Computed values

Q: What does EAM (force field) give for intermetallic TaCoNi [Imma, no. 74] (remark: doubtful: the cell and its end members may not have kept one structure)?
A: The energy of mixing ΔE_mix (reference states: TaCo2 and TaNi2, both in space group Fd-3m) is 0.891 meV atom⁻¹.

Q: What does HSE06 give for intermetallic Ta2Co3Ni [R-3m, no. 166] (remark: doubtful: the cell and its end members may not have kept one structure)?
A: The energy of mixing ΔE_mix (reference states: TaCo2 and TaNi2, both in space group Fd-3m) is 248.3 meV atom⁻¹.